Task: estimate the r²SCAN-D4//PBE0-D3(BJ) result for the gas-phase reaction Sc(tBu)3 → ScH(tBu)2 + Me2C=CH2 (remark: not checked against measurements; the saddle lies below the separated products).
Answer: enthalpy of activation at 298 K (one step) 65.1 kJ/mol

Q: What does rev-vdW-DF2//PBE0-D3(BJ) give for the gas-phase reaction Nb(N(CH3)2)5 → NbH(N(CH3)2)4 + CH3NCH2 (remark: the same calculation in ωB97M-V missed its lab check on main-group barriers; the saddle lies below the separated products)?
A: The activation enthalpy at 298 K (one step) is 142.8 kJ/mol.

Task: estimate the PW6B95-D3(BJ)//ωB97X-D3(BJ) result for the vapor-phase conversion of TaBr₅ to Ta(N(CH₃)₂)Br₄ by ligand exchange with SiH₃N(CH₃)₂ (byproduct SiH₃Br) (remark: not checked against measurements).
Answer: H(TS) − H(separated reactants) at 298 K on the singlet (S = 0) surface 9.4 kJ/mol

Task: estimate the r²SCAN-D4//PBE0-D3(BJ) result for the gas-phase reaction Ti(OMe)3(OtBu) → Ti(OH)(OMe)3 + Me2C=CH2 (remark: not checked against measurements).
Answer: enthalpy of activation at 298 K (one step) 204.2 kJ/mol

Task: estimate the CCSD(T)//PBE0-D3(BJ) result for the gas-phase reaction YH3 + H2O → YH2(OH) + H2 (remark: not checked against measurements; the reactants first form a complex; the barrier from the reactants' complex may be much higher).
Answer: apparent enthalpy barrier of the single step at 298 K, relative to infinitely separated reactants -108.7 kJ/mol

Task: estimate the PBE0-D3(BJ)//ωB97X-D3(BJ) result for the gas-phase oxidative addition of HCl to Co(CO)₂(NO) to form CoHCl(CO)₂(NO) (remark: the same calculation in ωB97M-V missed its lab check on activation energies; spin-contaminated).
Answer: H(TS) − H(separated reactants) at 298 K on the singlet (S = 0) surface 14.5 kJ/mol

Q: What does PBE0-D3(BJ) give for the gas-phase reaction GeI4 + H2O → GeI3(OH) + HI (remark: not checked against measurements; the barrier from the reactants' complex may be much higher)?
A: The apparent enthalpy barrier of the single step at 298 K, relative to infinitely separated reactants is 95.9 kJ/mol and the ΔS_act at 298 K, 1 bar (one step, reactants at infinite separation) is -137 J/(mol K).

Q: What does PW6B95-D3(BJ)//ωB97X-D3(BJ) give for the gas-phase ligand exchange Si(CH3)3(N(CH3)2) + Al(CH3)3 → Si(CH3)4 + Al(N(CH3)2)(CH3)2 (remark: not checked against measurements)?
A: The H(TS) − H(separated reactants) at 298 K on the singlet (S = 0) surface is 51.0 kJ/mol.

Task: estimate the PBE0-D3(BJ) result for the gas-phase reaction B(OMe)3 + NH3 → B(NH2)(OMe)2 + MeOH (remark: not checked against measurements; the barrier from the reactants' complex may be much higher).
Answer: apparent enthalpy barrier of the single step at 298 K, relative to infinitely separated reactants 92.9 kJ/mol and ΔS_act at 298 K, 1 bar (one step, reactants at infinite separation) -153 J/(mol K)

Task: estimate the PBE0-D3(BJ) result for the gas-phase reaction Rh(EtCp)(CO)2 + NH3 → Rh(NH2)(CO)2 + EtCpH (remark: not checked against measurements; the saddle lies below the separated products; the barrier from the reactants' complex may be much higher).
Answer: apparent enthalpy barrier of the single step at 298 K, relative to infinitely separated reactants 116.0 kJ/mol and ΔS_act at 298 K, 1 bar (one step, reactants at infinite separation) -153 J/(mol K)

Task: estimate the r²SCAN-D4//ωB97X-D3(BJ) result for the exchange reaction BBr₃(g) + Si₂H₆(g) → BHBr₂(g) + SiH₃SiH₂Br(g) (remark: not checked against measurements).
Answer: H(TS) − H(separated reactants) at 298 K on the singlet (S = 0) surface 75.7 kJ/mol

Task: estimate the ωB97M-V//ωB97X-D3(BJ) result for the gas-phase oxidative addition MoCp2 + CH4 → MoH(CH3)Cp2 (remark: this method missed its lab check on activation energies).
Answer: activation enthalpy at 298 K relative to the separated reactants on the triplet surface 165.5 kJ/mol

Q: What does r²SCAN-D4//ωB97X-D3(BJ) give for the gas-phase reaction MoO2Br2 + Si(NH2)4 → MoO2(NHSi(NH2)3)Br + HBr (second reactant: a molecular model of an amino group; surface modeled: silicon nitride) (remark: not checked against measurements; the saddle lies below the separated products; another of the model's groups binds in the highest saddle, which may lie too low)?
A: The H(TS) − H(separated reactants) at 298 K on the singlet (S = 0) surface is -13.0 kJ/mol.

Task: estimate the CCSD(T)//PBE0-D3(BJ) result for the gas-phase reaction HfCp2Me2 + NH3 → HfCpMe2(NH2) + CpH (remark: not checked against measurements; the barrier from the reactants' complex may be much higher).
Answer: apparent enthalpy barrier of the single step at 298 K, relative to infinitely separated reactants 146.5 kJ/mol

Task: estimate the ωB97M-V//PBE0-D3(BJ) result for the gas-phase reaction Al(CH3CH(CH2)CH3)2(iPr-amd) → AlH(CH3CH(CH2)CH3)(iPr-amd) + CH3C(CH2)CH3 (iPr-amd: N,N'-diisopropylacetamidinate) (remark: this method missed its lab check on main-group barriers).
Answer: activation enthalpy at 298 K (one step) 186.3 kJ/mol

Task: estimate the ωB97M-V result for the gas-phase reaction BH2(NMe2) → BH3 + MeN=CH2 (remark: not checked against measurements; the saddle lies below the separated products).
Answer: enthalpy of activation at 298 K (one step) 231.4 kJ/mol, one-step free-energy barrier, ΔG‡, at T = 298 K and p = 1 bar 228 kJ/mol, one-step free-energy barrier, ΔG‡, at T = 500 K and p = 1 bar 225 kJ/mol, one-step free-energy barrier, ΔG‡, at T = 700 K and p = 1 bar 223 kJ/mol and one-step activation entropy at 298 K and 1 bar 12 J/(mol K)

Task: estimate the r²SCAN-D4//ωB97X-D3(BJ) result for the gas-phase silylation Ta((CH3)3CN)(N(CH3)2)3 + Si2H6 → Ta((CH3)3CN)(N(CH3)2)2(SiH3) + SiH3N(CH3)2 (remark: not checked against measurements).
Answer: H(TS) − H(separated reactants) at 298 K on the singlet (S = 0) surface 52.8 kJ/mol

Q: What does PBE0-D3(BJ) give for the gas-phase reaction Nb(NtBu)(OtBu)3 → Nb(NtBu)(OH)(OtBu)2 + Me2C=CH2 (remark: not checked against measurements)?
A: The enthalpy of activation at 298 K (one step) is 237.3 kJ/mol and the one-step activation entropy at 298 K and 1 bar is 17 J/(mol K).

Q: What does r²SCAN-D4//ωB97X-D3(BJ) give for the gas-phase addition reaction of WO₂Cl₂ with CH₃OH giving WO(CH₃O)(OH)Cl₂ (remark: not checked against measurements)?
A: The H(TS) − H(separated reactants) at 298 K on the singlet (S = 0) surface is 21.0 kJ/mol.

Task: estimate the r²SCAN-D4//PBE0-D3(BJ) result for the gas-phase reaction SiH2Br2 + NH3 → SiHBr2(NH2) + H2 (remark: not checked against measurements; the barrier from the reactants' complex may be much higher).
Answer: apparent enthalpy barrier of the single step at 298 K, relative to infinitely separated reactants 127.0 kJ/mol

Q: What does PW6B95-D3(BJ)//ωB97X-D3(BJ) give for the gas-phase reaction C6H5NH2 + Si(OCH3)(OSiH3)3 → Si(OH)(OSiH3)3 + C6H5NHCH3 (second reactant: a molecular model of a methoxy group; surface modeled: silica) (remark: not checked against measurements)?
A: The H(TS) − H(separated reactants) at 298 K on the singlet (S = 0) surface is 263.1 kJ/mol.

Q: What does ωB97M-V//ωB97X-D3(BJ) give for the exchange reaction TiF₄(g) + SiH₂I₂(g) → TiF₃I(g) + SiH₂FI(g) (remark: not checked against measurements)?
A: The H(TS) − H(separated reactants) at 298 K on the singlet (S = 0) surface is 65.8 kJ/mol.

Q: What does ωB97M(2)//PBE0-D3(BJ) give for the gas-phase reaction TiCp2Me2 + NH3 → TiCp2Me(NH2) + CH4 (remark: not checked against measurements; the barrier from the reactants' complex may be much higher)?
A: The apparent enthalpy barrier of the single step at 298 K, relative to infinitely separated reactants is 124.3 kJ/mol.

Q: What does CCSD(T)//PBE0-D3(BJ) give for the gas-phase reaction HfEtCl3 → HfHCl3 + C2H4 (remark: not checked against measurements; the saddle lies below the separated products)?
A: The enthalpy of activation at 298 K (one step) is 129.8 kJ/mol.

Q: What does PW6B95-D3(BJ)//ωB97X-D3(BJ) give for the gas-phase reaction Ru(dmbd)(CO)2 + Si(OH)(NH2)3 → RuH(OSi(NH2)3)(dmbd)(CO)2 (second reactant: a molecular model of a silanol on nitride; surface modeled: silicon nitride; dmbd: 2,3-dimethylbutadiene) (remark: not checked against measurements; part of the path wasn't followed, so the barrier may be higher)?
A: The H(TS) − H(separated reactants) at 298 K on the singlet (S = 0) surface is 85.0 kJ/mol.

Task: estimate the CCSD(T)//PBE0-D3(BJ) result for the gas-phase reaction SiHCl3 + H2O → SiCl3(OH) + H2 (remark: not checked against measurements; the barrier from the reactants' complex may be much higher).
Answer: apparent enthalpy barrier of the single step at 298 K, relative to infinitely separated reactants 150.3 kJ/mol

Task: estimate the PBE0-D3(BJ) result for the gas-phase reaction SnH3(SMe) → SnH2 + MeSH (remark: not checked against measurements).
Answer: enthalpy of activation at 298 K (one step) 162.7 kJ/mol and one-step activation entropy at 298 K and 1 bar 0 J/(mol K)

Q: What does r²SCAN-D4//ωB97X-D3(BJ) give for the abstraction reaction MoBr₄ + H → MoBr₃ + HBr in the gas phase (remark: the same calculation in ωB97M-V missed its lab check on activation energies)?
A: The enthalpy of activation at 298 K relative to the separated reactants on the quartet path is -11.9 kJ/mol.

Task: estimate the PW6B95-D3(BJ)//ωB97X-D3(BJ) result for the gas-phase protolysis WOCl4 + (CH3)2NNH2 → WO(CH3N(CH3)NH)Cl3 + HCl (remark: the same calculation in ωB97M-V missed its lab check on activation energies).
Answer: H(TS) − H(separated reactants) at 298 K on the singlet (S = 0) surface -28.0 kJ/mol

Q: What does CCSD(T)//PBE0-D3(BJ) give for the gas-phase reaction Ca(OEt)2 → CaH(OEt) + MeCHO (remark: not checked against measurements; the saddle lies below the separated products)?
A: The enthalpy of activation at 298 K (one step) is 148.6 kJ/mol.

Task: estimate the CCSD(T)//PBE0-D3(BJ) result for the gas-phase reaction Sc(MeCp)3 → Sc(cyclo[C(CH2)CHCHCHCH])(MeCp) + cyclo[C(CH3)CHCH2CHCH] (remark: the same calculation in ωB97M-V missed its lab check on main-group barriers; the saddle lies below the separated products; a bond opens before this saddle, over an unknown barrier).
Answer: activation enthalpy at 298 K (one step) 176.4 kJ/mol

Q: What does PBE0-D3(BJ) give for the gas-phase reaction AlMe2(tBu) → AlHMe2 + Me2C=CH2 (remark: the same calculation in ωB97M-V missed its lab check)?
A: The enthalpy of activation at 298 K (one step) is 117.4 kJ/mol and the one-step activation entropy at 298 K and 1 bar is -31 J/(mol K).